Crystal  Space group  Functional  Result  observed
(201) monoclinic C2V5 surface  No. 12  r²SCAN  E_vac − EF 4.67 eV  -
tetragonal GaNbO6Sr2  No. 87  r2SCAN+rVV10  volume 12.2 Å³ per atom  -
tetragonal AlFeMn  No. 129  r²SCAN  maximum local moment m_max 3.55 μ_B; volume magnetization μ0M 0.00 T; absolute value of the spin polarization at EF 0.00 %; ferromagnetic stabilization energy relative to the lowest competing magnetic order -5 meV per magnetic atom  -
Th3P4-type Ce3S4  -  r²SCAN  ρ_calc 5.57 g cm⁻³; formation energy with respect to competing phases -2 meV atom⁻¹; atomisation energy per atom 5.79 eV/atom; density of states at the Fermi energy 0.93 per eV per atom  density 5.675 g/cm³ (Th3P4 type), cohesive energy 987.7 kcal/mol